First-principles data

tetragonal RbAcMo2O7 in P4/mmm
functional: r2SCAN+U
formation energy from the elements: -2.54 eV atom⁻¹

monoclinic Na3Bi2VSe6 in C2/m
functional: r2SCAN+rVV10
formation energy from the elements: -0.93 eV atom⁻¹

orthorhombic LaAgTe2 in Amm2
functional: r2SCAN+rVV10
formation energy from the elements: -1.12 eV atom⁻¹

Ba2ZnRuO6 in Fm-3m
functional: r²SCAN
formation energy from the elements: -2.07 eV atom⁻¹

monoclinic KCN5O3 in P2/c
functional: r²SCAN
formation energy from the elements: -0.17 eV atom⁻¹

monoclinic K3ZnFe2F9 in C2
functional: r2SCAN+U
formation energy from the elements: -2.81 eV atom⁻¹

rhombohedral Zr2WCo3 in R-3m
functional: r²SCAN
formation energy from the elements: -0.13 eV atom⁻¹

RhSF in P21/c
functional: r²SCAN
formation energy from the elements: -1.13 eV atom⁻¹

monoclinic CsPb2CeCl8 in P2/m
functional: r2SCAN+U
formation energy from the elements: -1.92 eV atom⁻¹

tetragonal Hf4ZnGa11 in P4mm
functional: r²SCAN
formation energy from the elements: -0.40 eV atom⁻¹

tetragonal YPtIn5 in P4/mmm
functional: r²SCAN
formation energy from the elements: -0.55 eV atom⁻¹

Mn2Fe4GeSi in P-4m2
functional: r²SCAN
formation energy from the elements: -0.12 eV atom⁻¹

La3CSb in Cmcm
functional: r2SCAN+rVV10
formation energy from the elements: -0.73 eV atom⁻¹

Y2RuGa3 in P63/mmc
functional: r²SCAN
formation energy from the elements: -0.71 eV atom⁻¹

orthorhombic Pd5Sn2 in Ibam
functional: r²SCAN
formation energy from the elements: -0.49 eV atom⁻¹

monoclinic LaMnO4 in P2_1/c
functional: r2SCAN+U
formation energy from the elements: -2.54 eV atom⁻¹